crystal & space group & method & result \\
\hline
orthorhombic CoSc$_4$As & Pnma & r2SCAN meta-GGA & average Bader volume per Sc atom 13.2 Å³; average Bader volume per Co atom 32.0 Å³; average Bader volume per As atom 31.8 Å³ \\
tetragonal Hg$_3$Cs$_4$Br$_{10}$ & I4/mmm & r²SCAN+rVV10 & absorption cross section per unit volume of a small sphere in water from 400 to 700 nm 5.4 μm²/μm³; absorption cross section per unit volume of a small sphere in water from 700 to 1350 nm 2.5 μm²/μm³ \\
tetragonal Al$_4$Pt$_3$PdBa$_2$ & P$\bar{4}$m2 & r2SCAN meta-GGA & magnitude of the Pd quadrupole coupling constant 199 MHz; max. NQR freq. (Pd) 59.8 MHz \\
trigonal MnMgAsO$_6$ & P$\bar{3}$1c & r²SCAN+U & average volume per atom 9.9 Å³ per atom \\
hexagonal Ce$_2$N$_2$Se & P6$_3$/mmc & r2SCAN meta-GGA & E above hull 10 meV/atom; cohesion energy 5.90 eV/atom; mass density 6.85 g/cm3 \\
monoclinic PaCu$_2$K$_2$Se$_4$ & C2/m & r²SCAN+rVV10 & m$_h$* (∥ b) 35 m0 \\
rhombohedral Pt$_{12}$SrB$_6$ & R$\bar{3}$m & r2SCAN meta-GGA & electron occupation of the 5d subshell per platinum atom 8.9; normalized first moment of the occupied Pt 5d projected density of states about E$_F$ -3.95 eV; electron occupation of the 2p subshell per boron atom 2.5; normalized first moment of the occupied B 2p projected density of states about E$_F$ -5.31 eV \\
monoclinic Ag$_5$Mg$_2$ & C2/c & r2SCAN meta-GGA & formation enthalpy -0.12 eV/atom \\